Formula; Symmetry; System; Functional; Result
Nb₃TiN₄; P-6m2; -2% biaxial strain parallel to (0001); PET-MAD-S 1.6 (machine-learned potential); "strain energy 15.92 meV atom⁻¹; half-trace of the in-plane stress tensor (compression negative) -12.46 GPa"
TiNbRu₂; Fm-3m; -; r²SCAN; lowest zone-center optical phonon frequency (negative if imaginary) 181.5 cm⁻¹